Simulation summary

We ran PW6B95-D3(BJ)//ωB97X-D3(BJ) on the gas-phase proton-transfer reaction MoBr4 + N2H4 → Mo(NH2NH)Br3 + HBr (remark: the same calculation in ωB97M-V missed its lab check on transition metals' reaction enthalpies) and found that its ΔH_r(T = 298 K) is 0.7 kJ/mol.

We ran DD-r²SCAN on a vacancy–carbon defect pair (V_O–C_Al) in α-aluminum(III) oxide [R-3c] (M_tot = 1 μ_B at q = 0, M_tot = 2 μ_B at q = -1) (remark: it has rearranged away from the named sites; one charge is never the lowest (negative U); the same atoms are lower as another defect; such values missed their lab check) and found that its vertical PL energy, conduction band electron captured by the defect at q = 0 is 0.71 eV, its vertical optical ionization energy, electron to the conduction band, initial charge state -1 is 6.97 eV, its classical (Franck-Condon) emission energy for radiative hole capture at charge -1 is 3.18 eV and its vertical photoionization energy for hole emission from charge state 0 is 9.44 eV.